{"compound": "Zr4MnPdP2", "space_group": "#6", "method": "r2SCAN meta-GGA", "remark": "doubtful: it includes the strain energy of another functional's geometry", "formation energy from the elements [eV per atom]": -0.92}
{"compound": "SrCd4Ge3", "space_group": "P4/mmm", "method": "HSE06 hybrid DFT", "formation energy from the elements [eV per atom]": -0.17}
{"compound": "SrPdSn3", "space_group": "#107", "method": "AM05", "formation energy from the elements [eV per atom]": -0.60}
{"compound": "BaInSiF", "space_group": "#129", "method": "SCAN+rVV10", "formation energy from the elements [eV per atom]": -1.74}